{"compound": "monoclinic AsNbO4", "space_group": "No. 4", "system": "As_i^{0}, 24-site supercell", "method": "HISS", "calculated widest gap near the Fermi level [eV]": 2.190, "calculated gap between filled and empty levels [eV]": 2.190, "net spin moment of the cell [μB]": 1, "largest spin moment on one atom [μB]": 0.229}
{"compound": "orthorhombic CoCs2SiO4", "space_group": "No. 36", "system": "B_Si, 1 out of 4", "method": "HISS", "remark": "doubtful", "calculated widest gap near the Fermi level [eV]": 3.526}
{"compound": "orthorhombic AlBiAg2S4", "space_group": "No. 31", "system": "Pb_Ag, 1 out of 8", "method": "DFT (LDA)", "calculated widest gap near the Fermi level [eV]": 0.769, "calculated gap between filled and empty levels [eV]": 0.000}
{"compound": "orthorhombic Pt3Cs2Se4", "space_group": "No. 69", "system": "P_Se, 1 out of 16", "method": "DFT-HSE06", "calculated widest gap near the Fermi level [eV]": 1.109, "calculated gap between filled and empty levels [eV]": 0.979, "net spin moment of the cell [μB]": 1, "largest spin moment on one atom [μB]": 0.249}
{"compound": "monoclinic WSrO4", "space_group": "No. 15", "system": "Ca_Sr, 1 out of 4", "method": "SCAN+rVV10", "calculated widest gap near the Fermi level [eV]": 4.712, "calculated gap between filled and empty levels [eV]": 4.712}
{"compound": "Ga2Al2AsSb3", "space_group": "C2", "system": "neutral Ga-on-As antisite, 32-atom cell", "method": "MS0", "calculated widest gap near the Fermi level [eV]": 0.482, "calculated gap between filled and empty levels [eV]": 0.000}
{"compound": "hexagonal ordered WSe0.5Te1.5", "space_group": "No. 187", "method": "DFT-r2SCAN", "calculated widest gap near the Fermi level [eV]": 0.329, "calculated gap between filled and empty levels [eV]": 0.329}
{"compound": "cubic CaSiO3 perovskite", "space_group": "Pm-3m", "system": "Lu substituting for Ca, 1 in 8", "method": "DFT-HSE06", "calculated widest gap near the Fermi level [eV]": 5.469, "calculated gap between filled and empty levels [eV]": 0.000}